Computed values

## α-cristobalite SiO2(101) at a single-silanol coverage of 4.9 groups/nm², etch step (*O)3SiF + H2O(g) + H2O(g) → (*O)2SiF(OH) + *OH + H2O(g) (H2O breaking the Si-O back bond, with a second H2O as the proton's relay), 1.63 nm² surface cell
HSE06-D3(BJ)//r2SCAN+rVV10 results
remark: not checked against measurements
coadsorption energy E_coads of both reactant molecules (negative = bound): -1.13 eV
E_rxn (non-interacting products minus non-interacting reactants): 0.36 eV
overall reaction energy at the best site identified (reactants and products both separated): -0.07 eV
final-state energy relative to the separated reactants (products still adsorbed): -0.05 eV

## (111) surface of silicon with one H atop every top-layer Si atom, etch step (*Si)3SiH + HF(g) + NH3(g) → (*Si)3SiF + H2(g) + NH3(g) (HF replacing H, with NH3 as the proton's relay), 1.15 nm² surface cell
RPBE//r2SCAN+rVV10 results
remark: not checked against measurements
coadsorption energy of the two molecules before reaction (negative = bound): -0.36 eV
energy of the separated products relative to the separated reactants: -0.85 eV
E(adsorbed products) − E(separated reactants): -0.85 eV
total desorption energy of both gaseous products: 0.01 eV

## Ge(111):H (1 H per top Ge), etch step (*Ge)3GeF + HF(g) + HF(g) → (*Ge)2GeF2 + *GeH + HF(g) (HF breaking the Ge-Ge back bond, with a second HF as the proton's relay), 1.25 nm² surface cell
r2SCAN+rVV10 results
remark: not checked against measurements
coadsorption energy E_coads of both reactant molecules (negative = bound): -0.94 eV
E_rxn (non-interacting products minus non-interacting reactants): 0.24 eV
final-state energy relative to the separated reactants (products still adsorbed): -0.18 eV
E_des of the gaseous product: 0.42 eV